Computed values

Sr2CaAg2 (P4/mbm), neutral Ag-on-Ca antisite, 30-atom cell by r2SCAN meta-GGA => density of states within about 0.4 eV of the Fermi energy 0.629 states/eV per atom
rutile hafnium dioxide(001) slab, 6.4 Å thick film by r2SCAN meta-GGA => E_vac − E_CBM 1.88 eV [experimental value: HfO2 (phase not stated): electron affinity = 2.7 eV]